Simulation summary

At the r²SCAN level, an O atom (bonded to 2 In and 1 Ga at 1.83 to 2.12 Å) in amorphous InGaZnO4 quenched at 3 K/ps (quenched sample no. 5, free of defects) (remark: such values missed their lab check; a learned potential made the glass) shows a nuclear quadrupole coupling constant C_Q of ¹⁷O of 3.90 MHz and a η (EFG) of 0.37.